DFT results

| Compound | Space group | Theory | Result |
|---|---|---|---|
| triclinic C6H6N2O3 | P-1, triclinic | r2SCAN+rVV10 | mean atoms-in-molecules (AIM) basin volume for C 7.6 Å^3; mean atoms-in-molecules (AIM) basin volume for H 5.6 Å^3; mean atoms-in-molecules (AIM) basin volume for O 17.9 Å^3; mean atoms-in-molecules (AIM) basin volume for N 12.5 Å^3 |
| EuNpO4(OH)·H2O | P-1 | r2SCAN | Eu-projected spin moment magnitude from a calculation with spin-orbit coupling 6.03 μB; net spin magnetic moment including spin–orbit interaction 6.29 μB per formula unit |
| MnTaSe4 | P2/m | r2SCAN+rVV10 | net magnetic moment μ 0.65 μ_B/atom |
| cubic MnFeRhSi | F-43m, cubic | r2SCAN | silicon 3p occupation number per atom 3.0; normalized first moment of the occupied Si 3p projected density of states about E_F -4.71 eV |
| tetragonal Sr2Ag3AuSn4 | P-4m2, tetragonal | r2SCAN | imaginary part of the interband dielectric function at 3 eV 11; imaginary part of the interband dielectric function at 5 eV 5.0 |
| TlCu5V3O13 | P-1 | HSE06 | calculated smallest direct band-gap energy E_g,dir 3.00 eV; calculated band gap in the presence of spin-orbit coupling 3.00 eV |
| monoclinic Ag5Co2F12 | C2/m, monoclinic | r2SCAN+U | linear pressure coefficient of E_g -84.9 meV/GPa; calculated volume deformation potential of the band gap a_V 4.20 eV; calculated V(∂E_g^dir/∂V) 4.29 eV; logarithmic derivative of the magnetic moment with respect to volume 0.28; bulk modulus 49.5 GPa |
| rhombohedral Pd3Ag2Sb2 | R-3m, rhombohedral | r2SCAN | C_abs/V of a small sphere in water (400–700 nm) 19 μm²/μm³; C_abs/V of a small sphere in water (700–1350 nm) 4.4 μm²/μm³ |